Compound & Space group & Theory & Remark & Result \\
\hline
scheelite-type ErCrO₄ & - & r2SCAN+U & - & mean spins with what they induce (Cr) 1 μB \\
EuAgP & P63/mmc & r2SCAN+U & - & mean spins with what they induce (Eu) 6.99 μB \\
triclinic CaVF₆ & P-1, no. 2 & r2SCAN+U & - & mean spins with what they induce (V) 1 μB \\
C8H4MnO4 & P2/c & r2SCAN+rVV10 & - & mean spins with what they induce (Mn) 5 μB \\
EuY2S4 & Pnma & r2SCAN+U & - & mean spins with what they induce (Eu) 6.97 μB \\
orthorhombic PbMnO(BO₃) & Pnma, no. 62 & r2SCAN+U & - & mean spins with what they induce (Mn) 4 μB \\
CaRuO4 & P-1 & r²SCAN & - & mean spins with what they induce (Ru) 2 μB \\
tetragonal Ba₂CuZnO₄ & P4/mmm, no. 123 & r²SCAN & - & mean spins with what they induce (Cu) 0.59 μB \\
triclinic Tl₂Ni(H₂P₂O₇)₂·2H₂O & P-1, no. 2 & r2SCAN+U+rVV10 & - & mean spins with what they induce (Ni) 2 μB \\
C14H28CoN2O16P4 & P-1 & r2SCAN+rVV10 & - & mean spins with what they induce (Co) 3 μB \\
tetragonal GaCr₂O₆ & P4₂/mnm, no. 136 & r²SCAN & - & mean spins with what they induce (Cr) 1.5 μB \\
PbInMoF6 & P-31c & r2SCAN+U & - & mean spins with what they induce (Mo) 3 μB \\
MnP3O9 & P-1 & r2SCAN+U & - & mean spins with what they induce (Mn) 4 μB \\
orthorhombic Cs₂MnSe₂ & Ibam, no. 72 & r²SCAN & - & mean spins with what they induce (Mn) 4.88 μB \\
monoclinic Ba₃CrZr₂O₉ & C2/m, no. 12 & r2SCAN+U & - & mean spins with what they induce (Cr) 2 μB \\
monoclinic Cs₄RuO₅ & C2, no. 5 & r²SCAN & - & mean spins with what they induce (Ru) 1.98 μB \\
Na2CuMnCl6 & P1 & r2SCAN+U & - & mean spins with what they induce (Cu) 1 μB; mean spins with what they induce (Mn) 5 μB \\
triclinic Ag₂PdGaF₆ & P-1, no. 2 & r²SCAN & - & mean spins with what they induce (Pd) 1 μB \\
cubic perovskite EuPdH₃ & - & r2SCAN+U & - & mean spins with what they induce (Eu) 7.09 μB \\
orthorhombic BaLa₂ScO₅ & Immm, no. 71 & r²SCAN & - & mean spins with what they induce (Ba) 0.49 μB; mean spins with what they induce (La) 0.16 μB \\
rhombohedral AgNiF₃ & R-3c, no. 167 & r2SCAN+U & - & mean spins with what they induce (Ni) 2 μB \\
tetragonal RuPd₄ & I4/m, no. 87 & r²SCAN & With all its spins parallel, the crystal lies 14 meV per spin above this order in r2SCAN, which is far less than in the model. So its spins don't follow the model, and none of these values can be relied on & mean spins with what they induce (Ru) 3.19 μB \\
tetragonal PdCrTaO₆ & P4₂nm, no. 102 & r2SCAN+U & - & mean spins with what they induce (Cr) 3 μB \\
orthorhombic SrCa₂CrF₈ & Pmmm, no. 47 & r2SCAN+U & - & mean spins with what they induce (Cr) 4 μB \\